Calculated properties

Q: What does PBEsol on r2SCAN geometries give for one impact of a neutral 35 eV Ar atom on bare monoclinic HfO2(-111) (incident along the normal, aimed at a point 0.1 Å from the middle of the widest gap between the top atoms, on a line that passes 0.30 Å from O 2.0 Å below the top and 1.78 Å from Hf 1.5 Å below the top, slab at 0 K, at the moment of the greatest force on the projectile) (remark: not checked against measurements; one trajectory, not a mean)?
A: The system potential energy measured from that of the unperturbed target and the free projectile is 16.31 eV.

Q: What does HSE06 on r2SCAN geometries give for an O atom (bonded to 1 In, 2 Ga and 1 Zn; 2.36 Å from the defect) at interstitial H (charge +1; as a hydroxyl; nearest metals In at 2.3 Å, Ga at 2.4 Å, In at 2.5 Å, Ga at 2.6 Å and Ga at 2.9 Å) in amorphous InGaZnO4 (a-InGaZnO4) (remark: such values missed their lab check; a learned potential made the glass; the sign means little, as η is near 1)?
A: The nuclear quadrupole coupling constant C_Q of ¹⁷O is 2.38 MHz.

Q: What does ωB97M-V/SMD//B3LYP-D4 give for the aqueous reaction Si(OH)3(CH=CH2) + HF → CH2(=CH2) + SiF(OH)3 (undissociated molecules at 1 mol/L in pure water, no explicit solvent) (remark: checked against only a few measurements; the continuum hydrates HF too weakly)?
A: The Gibbs free energy change for the reaction at 25 °C is -137.4 kJ mol⁻¹ and the electronic energy change of the reaction is -131.2 kJ mol⁻¹.

Q: What does BEEF-vdW on rescaled rev-vdW-DF2 geometries give for substitutional S at a site 2.2 Å below the Ir(111) surface (remark: the same calculation in rev-vdW-DF2 missed its lab check on pure metals)?
A: The energy to replace one iridium atom with sulfur, using gaseous H2S minus H2 as the source and solid iridium as the sink is 1.91 eV and the impurity segregation energy, E(this site) − E(same site type 4.4 Å deep) is -0.57 eV.

Task: estimate the scalar-relativistic r2SCAN result for an isolated pair of neutral Lu and Au atoms (lowest electronic state found, classical scattering by the repulsive part of the potential, Lu striking Au at rest, by laboratory energy) (remark: not checked against measurements).
Answer: elastic stopping cross section at 189 eV 502 eV Å², elastic stopping cross section at 566 eV 1010 eV Å², elastic stopping cross section at 1888 eV 2030 eV Å² and elastic stopping cross section at 5665 eV 3620 eV Å²

Task: estimate the r2SCAN result for SiGe (F-43m) with 6.25% of the Si atoms replaced by In (1.5×10²¹ cm⁻³) (periodically doped ordered alloy, neutral impurities, r2SCAN cell parameters from before doping, excluding SOC) (remark: not checked against measurements).
Answer: fraction of spectral weight remaining in the unfolded band at the Fermi surface (FS) 67 %, In band character at EF 9.8 % and host band weight on the substitution site before doping (at the Fermi surface) 2.5 %

Q: What does r2SCAN give for Zn substituting for Cd at the I2 intrinsic stacking fault on (0001) in cadmium monosulfide (CdS) [P6_3mc] (q = 0)?
A: The zinc Bader net charge at the nearest site to the fault plane is 0.98 e, the shortest interatomic distance from Zn at the site adjacent to the fault plane (closest site) is 2.37 Å, the net atomic charge of Zn from Bader analysis, far from the fault is 0.99 e, the shortest interatomic distance to Zn at a site far from the fault is 2.369 Å and the ΔV_rel at a site remote from the fault plane is -13.1 Å³.

Task: estimate the rev-vdW-DF2//r2SCAN+rVV10 result for the reaction O-H* + Hf(NMe2)4 → O-Hf(NMe2)3* + HNMe2 (Hf(NMe2)4 = tetrakis(dimethylamido)hafnium) at a full inhibitor layer of acetic acid (bound by AcOH + OH* → C2H3O2* + H2O; 3.8 per nm²), less one molecule per cell, on disordered RuO2 on Ru(0001) with an OH density of 3.8 nm⁻² (ruthenium native-oxide model) (surface cell area 1.57 nm²) (remark: not checked against measurements; from a constrained structure, not a true saddle; its electronic state is in doubt; one patch of a glass that a learned potential made; other bonds change too; the reference layer relaxed to a lower form).
Answer: transition-state energy relative to the separated reactants -1.85 eV and change in transition-state energy on inhibition, inhibited minus uninhibited, most favourable site on each surface 0.94 eV

Task: estimate the transition-state theory on rev-vdW-DF2//r2SCAN+rVV10 result for the reaction Hf(NEtMe)4 → Hf(NEtMe)3* + NEtMe* (with further changes of bonds; Hf(NEtMe)4 = tetrakis(ethylmethylamido)hafnium) on Cu2O(100) with 5.6 bridging OH per nm² (a model of copper's native oxide) (1.43 nm² cell, gas at 10 Pa) (remark: this method missed its lab check on sticking probabilities; a higher saddle may lie on the way; an unconfirmed saddle; from a constrained structure, not a true saddle; other bonds change too; the product can fall back, so it assumes a further step that takes 1 s; with estimated vibrations).
Answer: log10 of the net turnover frequency in s⁻¹ at 150 °C, neglecting competing reactions 1.2, log10 of the net turnover frequency in s⁻¹ at 250 °C, neglecting competing reactions -0.1, log10 of the net turnover frequency in s⁻¹ at 350 °C, neglecting competing reactions -1.9 and log10 of the net turnover frequency in s⁻¹ at 450 °C, neglecting competing reactions -4.0

Q: What does r2SCAN give for monoclinic (P21/c) Hf0.5Zr0.5O2 with La on 12.5% of the cation sites and F on 6.25% of the anion sites (stress-free, one quasi-random Hf14Zr14La4O60F4 cell) (remark: not checked against measurements)?
A: The energy relative to the polar orthorhombic Pca2_1 phase is -29.3 meV per formula unit.

Q: What does optB88-vdW//rev-vdW-DF2 give for CHCHCHCC* → CHCHCH* + C2* on Ni-terminated δ-Ni2Si(100) (b < a < c) (remark: not checked against measurements)?
A: The surface reaction energy ΔE, each adsorbate in its own cell is 0.40 eV.

Task: estimate the PBEsol result for the Al adatom on Ca-terminated C15 Al2Ca(100) (ideal cut, lowest-energy termination) (remark: not checked against measurements; this ideal face wouldn't be stable in equilibrium).
Answer: effective formation energy at 300 °C relative to the stoichiometric bulk crystal 0.46 eV

Q: What does HSE06 give for an O vacancy near the SiO2/strained-Si0.75Ge0.25(001) interface, strain set by Si (d = 3.0 Å from interface 2 into a-SiO2, local coordination 2 × Si) (remark: one site in one model; shallow levels aren't counted)?
A: The lowest-energy charge state over the entire Si0.75Ge0.25 bandgap is 0.00 e.

Task: estimate the r2SCAN+rVV10 result for the reaction [CH3O3S]* + Hf(NMe2)4 → NMe2* + [CH3O3S]Hf(NMe2)3 (Hf(NMe2)4 = tetrakis(dimethylamido)hafnium) at a full inhibitor layer of methanesulfonic acid (bound by MeSO3H + NH2* → CH3SO3* + NH3; 3.4 per nm²) on amorphous Si3N4, surface groups: 4.3 NH2/nm² + 4.3 NH/nm² (surface cell area 1.16 nm²) (remark: an unconfirmed saddle; one patch of a glass that a learned potential made; the slab has a lower form).
Answer: Bader atomic charge of the Si atom taking part in the reaction, at the transition state 3.08 e, Bader atomic charge of the O atom taking part in the reaction, at the transition state -1.50 e, Bader atomic charge of the Hf atom taking part in the reaction, at the transition state 2.46 e and Bader atomic charge of the N atom taking part in the reaction, at the transition state -1.21 e

Task: estimate the CCSD(T)//ωB97X-D3(BJ) result for the gas-phase dissociative ionization e⁻ + GeMe3Br → GeMe2Br + CH3⁺ + 2 e⁻ (remark: not checked against measurements).
Answer: thermochemical threshold at 0 K 13.25 eV

Task: estimate the r2SCAN+rVV10 result for NH2/Ti(0001), clean surface (molecular adsorbate, areal density 0.84 nm⁻²) (remark: the slab's magnetism is unchecked; the slab's magnetism is probably much exaggerated; at best metastable, as a reacted form is lower in r2SCAN+rVV10; some Bader basins are ill defined).
Answer: net atoms-in-molecules (Bader) charge on the adsorbate -0.73 e

Task: estimate the optB88-vdW//r2SCAN+rVV10 result for the reaction [C5H7O2]* + Hf(NMe2)4 → NMe2* + [C5H7O2]Hf(NMe2)3* (Hf(NMe2)4 = tetrakis(dimethylamido)hafnium) at a full inhibitor layer of acetylacetone (enol) (bound by Hacac → C5H7O2* + ½ H2; 2.7 per nm²) on Cu(111) (clean surface) (surface cell area 1.48 nm²) (remark: not checked against measurements; an unconfirmed saddle; includes a rearrangement of the surface).
Answer: activation barrier relative to the adsorbed state 0.80 eV

Task: estimate the ωB97X-D3(BJ) result for gaseous Ir(hfac)(CO) (name: carbonyl(hexafluoroacetylacetonato)iridium).
Answer: shortest center-to-ligand Ir-O distance 1.949 Å, longest Ir–O distance from the central atom to a ligand 2.021 Å, r(Ir-C) (center to ligand) 1.843 Å, smallest angle between Ir–C and Ir–O bonds at the same Ir atom 91 °, ∠(C–Ir–O)_max 176 ° and bond angle ∠(O–Ir–O) 94 °

Q: What does r2SCAN+rVV10 give for SiHCl3 on the clean, siloxane-closed (0001) surface of α-quartz SiO2 (molecular adsorbate, areal density 0.70 nm⁻²)?
A: The shortest nonbonded Cl···Si distance between adsorbate Cl and surface Si is 3.71 Å, the maximum change in Si–Cl bond length upon adsorption is -0.003 Å and the maximum change in Si–H bond length upon adsorption is 0.000 Å.

Q: What does r2SCAN + Landauer transport give for the H-doped Σ13 (510)[001] symmetric tilt grain boundary of bcc Mo (interstitial solute, 3.95×10¹⁴ atoms/cm²) (remark: this method missed its lab check on pure metals' clean boundaries; may not be converged)?
A: The ΔRA relative to the clean boundary is -0.069 fΩ m², the AR is 0.519 fΩ m², the 1 − T̄ (T̄ = mean electron transmission probability) is 39.1 % and the Landauer–Büttiker conductance per unit area is 0.7531 ×10¹⁵ S/m².

Q: What does r2SCAN give for an As-on-N substitution (As_N) in wurtzite gallium mononitride [P6_3mc] (charge 0, atom: Ga with 3 N at 1.94 Å and 1 As at 2.25 Å, 2.3 Å from the defect)?
A: The ground-state Bader charge of Ga is 1.41 e and the Ga Bader charge variation ΔQ with respect to the perfect lattice is -0.20 e.

Q: What does r2SCAN-D4//ωB97X-D3(BJ) give for MoO⁺ formation from gas-phase MoOBr (e⁻ + MoOBr → MoO⁺ + Br + 2e⁻) (remark: not checked against measurements; a ground state's spin is unsure)?
A: The thermochemical threshold at 0 K is 11.79 eV.

Task: estimate the r2SCAN result for a Si-on-N substitution (Si_N) in molybdenum mononitride (MoN) [Pnma] (remark: not checked against measurements; the perfect host can distort, which makes this less sure).
Answer: heat of solution of silicon (references: bulk Si, N2) 4.40 eV

Q: What does HSE06 give for a Si-on-O substitution (Si_O) in LiNbO3-type lithium metatantalate (remark: an unsure finite-size correction; the host's gap is unsure)?
A: The E(+6/+4) - E_VBM is 4.07 eV and the E_CBM - E(+6/+4) is 1.41 eV.

Task: estimate the HSE06 ΔSCF result for an N atom (bonded to 1 H at 1.01 Å and 3 Ga at 1.95 Å; bonded to the added H; 3.7 Å into the Al0.25Ga0.75N from the interface at the Ga face (0001) of GaN) at interstitial H (charge +1; 2.7 Å into the Al0.25Ga0.75N from the interface at the Ga face (0001) of GaN) in a stack of pseudomorphic Al0.25Ga0.75N on GaN(0001) (remark: atoms' shifts narrowly missed their lab check; one small model of the interface; the alloy is an ordered stand-in; includes this model's interface dipole).
Answer: ΔEB(N 1s) with respect to the mean EB inside the GaN without the defect 1.18 eV

Task: estimate the harmonic transition-state theory on rev-vdW-DF2 result for the reaction RuH(PF3)3* → RuH(PF3)2* + PF3* on Ru(0001) (remark: this method missed its lab check on barriers; a bond is so stretched that an adsorbate may be little more than its pieces; a ligand is bound by another atom than usual; an earlier saddle may be higher).
Answer: log10(k_rev/s⁻¹) at 300 °C, per site at unit coverages 6.2

Q: What does scalar-relativistic r2SCAN give for an isolated V⁰–Au⁰ atom pair (lowest-energy electronic solution found, vs. two non-interacting atoms) (remark: not checked against measurements)?
A: The pair interaction energy at an interatomic distance of 0.3 Å is 10107.9 eV, the pair interaction energy at an interatomic distance of 0.35 Å is 6747.0 eV, the pair interaction energy at an interatomic distance of 0.4 Å is 4605.2 eV, the pair interaction energy at an interatomic distance of 0.45 Å is 3235.2 eV, the pair interaction energy at an interatomic distance of 0.5 Å is 2339.6 eV and the pair interaction energy at an interatomic distance of 0.6 Å is 1292.9 eV.

Q: What does RPBE on rescaled r2SCAN geometries give for interstitial F (F_i) in titanium(III) nitride (TiN) [Fm-3m] (F incorporated from HF with loss of H2, at its preferred site coordinated to 4 Ti and 4 N) (remark: not checked against measurements)?
A: The energy of solution ΔE_sol (ZPE not included) is 5.46 eV and the E_sol incl. r2SCAN ZPE is 5.45 eV.

Task: estimate the PBEsol ΔSCF on r2SCAN+rVV10 geometries result for a surface Al atom (bonded to 3 O, and to Cl of the adsorbate; 0.4 Å above the adsorbate-free surface's top heavy atom; one of 2 alike) beside the adsorbed product of the step HfCl3* → HfCl2* + Cl* (earlier: HfCl4 dissociates at its bond to Cl) on clean α-Al2O3(0001) (θ = 0.73 nm⁻²) (remark: its lab check passed, but had no case like this; the product may have lower forms).
Answer: Al 2p3/2 chemical shift referenced to the substrate's own Al 2p3/2 line 0.49 eV

Task: estimate the r2SCAN result for P21/c ZrO2 co-doped with 6.25% Y and 3.12% Ti on the cation sublattice, charge-compensated by vacancies on 1.56% of O sites (zero stress, one Zr29Y2TiO63 special quasirandom structure (SQS)) (remark: not checked against measurements).
Answer: mean high-frequency relative permittivity 4.79

Task: estimate the r2SCAN+rVV10 result for one Al atom on a free-standing octahedral (1T) TiS2 monolayer missing one S atom from its upper face (remark: not checked against measurements).
Answer: top-to-bottom penetration barrier (Eb) from the as-landed adsorbed state 1.47 eV and crossing barrier from the lower face to the upper face, with the landed adatom as initial state 1.72 eV

Q: What does HSE06 give for an As-on-N substitution (As_N) in wurtzite indium mononitride (remark: this method missed its lab check)?
A: The highest stable charge state is 1 e and the lowest stable charge state is 0.00 e.